Simulation summary

Calculations on a surface Hf atom (bonded to 5 O and N, and to O of the adsorbate; 1.2 Å below the adsorbate-free surface's top heavy atom) beside intact adsorbed iPrOH on HfO2(001) (monoclinic, aminated, 3.8 bridging NH2 + 3.8 bridging OH per nm²) (0.95 nm⁻² coverage) with HSE06 ΔSCF on r²SCAN+rVV10 geometries (remark: its lab check passed, but had no case like this; the surface is metastable, as it has a lower form; less sure for a transition metal in a compound) yield a Hf 4f7/2 binding energy shift relative to the substrate peak of -0.14 eV.